First-principles data

We ran SevenNet-l3i5 (machine-learned potential) on dimolybdenum carbide (space group P-3m1) and found that its wavenumber of the lowest-lying optical phonon at the Brillouin zone centre (negative if imaginary) is 141.4 cm⁻¹. When Na6OTe2 (space group Fm-3m) is calculated with PBEsol, the wavenumber of the lowest-lying optical phonon at the Brillouin zone centre (negative if imaginary) is 28.68 cm⁻¹ and the extraordinary minus ordinary refractive index is 0.000.